DFT results

According to DFT (r2SCAN), ordered Zn$_{2}$Ga$_{0.5}$Al$_{0.5}$ (Pmmm, #47) has a density of states at the Fermi energy of 0.27 per eV per atom.